Simulation summary

Q: What does PET-OMAD-S (machine-learned potential) give for ordered HfTa0.5Nb0.5Ge in Immm ([001]–[010] shear strain: +3%)?
A: The E_strained − E_unstrained is 2.998 meV/atom and the shear stress τ is 1.838 GPa.

Task: estimate the DFT-HSE06 result for Sc2Mn2Ni3Rh in Fmmm (remark: doubtful: the cell isn't fully relaxed).
Answer: N(E) within ~0.2 eV of EF 0.242 states/eV per atom, spin polarisation in the vicinity of the Fermi level -11.15 % and maximum local spin moment 4.244 Bohr magnetons

Task: estimate the r2SCAN+D3(BJ)-ATM result for Cd3Hg3Se2Te4 in C222.
Answer: formation enthalpy -0.39 eV per atom

Task: estimate the DFT-r2SCAN result for LiCd2InSe2S2 in Fmm2.
Answer: total (electronic + ionic) dielectric constant 8.8

Task: estimate the HISS result for ScRhGa5 in P4/mmm.
Answer: calculated band gap Eg 0.00 eV

Q: What does r2SCAN+SOC give for Hf2Sn in I4/mcm?
A: The calculated band gap Eg is 0.00 eV.

Q: What does PET-OMAD-S (machine-learned potential) give for CdGe2Sn3Se6 in C2/m?
A: The cell volume per atom is 24.0 Å³ per atom.

Task: estimate the DFT-PBEsol result for Cu4SnSb in P4/mmm.
Answer: formation enthalpy 0.11 eV per atom

Task: estimate the DFT-HSE06 result for CaBiAsO6 in P312 (+1% biaxial strain parallel to (11-20)).
Answer: calculated minimum direct band gap 3.368 eV

Task: estimate the DFT-PBEsol result for Sn3Pb2SeTe4 in C2/m.
Answer: bulk modulus K 47 GPa

Q: What does DFT-PBEsol give for LaAgMg4In in P4/mmm?
A: The formation enthalpy is -0.22 eV per atom.

Task: estimate the DFT-r2SCAN result for Ga4Al3NSb6 in R3m.
Answer: N(E) within ~0.4 eV of EF 0.078 states/eV per atom

Q: What does PET-OMat-S (machine-learned potential) give for ordered AlP0.5As0.5 in R-3m (+1.6% biaxial strain parallel to (0001))?
A: The lowest ω_opt(Γ) (< 0 if imaginary) is 63.34 1/cm.

Q: What does PET-OMat-S (machine-learned potential) give for Ti4WGa3 in P4/mmm (remark: without LO-TO splitting)?
A: The highest-frequency Γ mode without LO–TO splitting is 270 1/cm.

Task: estimate the BEEF-vdW result for AlN in F-43m (+2.4% shear strain between [001] and [110]).
Answer: E_strained − E_unstrained 3.523 meV/atom and shear stress τ 4.403 GPa

Task: estimate the SevenNet-l3i5+D3(BJ) (machine-learned potential) result for KAgTiF6 in P312.
Answer: cell volume per atom 17.3 Å³ per atom